Simulation summary

One impact of a neutral 50 eV Ar atom on bare (0001) surface of β-Si3N4 in a reconstructed form (perpendicular impact, aimed 1.78 Å laterally from a N atom 0.8 Å beneath the top and 0.46 Å from a Si atom 1.9 Å beneath the top, 0 K slab, at the instant of greatest force on the projectile) was studied in r²SCAN molecular dynamics (remark: one trajectory, not a mean), where its force on the projectile equals 72.9 eV/Å, its distance from the projectile to the nearest Si atom equals 1.40 Å, its depth of the projectile (below the host's highest atom, negative above it) equals 0.71 Å and its kinetic energy of the projectile equals 19.37 eV. Within PBEsol, migration of fluorine in the plane of the coincidence interface between Ir(111) and the N-terminated (111) face of TiN (16:13 surface unit cells, twist angle 13.9°, in-plane strain in TiN of 0.8% and 0.8%) (remark: the same calculation in r2SCAN missed its lab check; an idealized interface) is found to have a migration barrier of the interstitial F (along [-101]) of 1.93 eV and a migration barrier of the interstitial F (along [1-21]) of 1.93 eV. Within r²SCAN+rVV10, an F atom (in C4F6; bonded to C, and to Ti of the surface; F-C 1.32 Å, F-surface Ti 2.55 Å) of reacted hexafluorobutadiene (rearranged) on clean anatase TiO2(101) surface (surface coverage 0.86 nm⁻²) (remark: other products may be lower) is found to have a height above the adsorbate-free surface's top heavy atom of 1.5 Å. The etch step (*O)3Si(OSi(CH3)3) + HCl(g) → (*O)3SiCl + Si(CH3)3(OH)(g) (HCl replacing OSi(CH3)3) on noncrystalline SiO2 with a mixed termination of Me3SiO (2.1 per nm²) and OH (2.1 per nm²) (at the silicon atom originally bound to oxygen at 1.59, 1.61, 1.65 and 1.65 Å, with the 1.59 Å bond being cleaved, 1.45 nm² slab model) was studied in r²SCAN+rVV10 (remark: one patch of a glass that a learned potential made; one site of one small amorphous model; the saddle covers only a later part of the step), where its change in the cell's outward dipole (at the transition state, from the surface before the step) equals 0.13 e Å.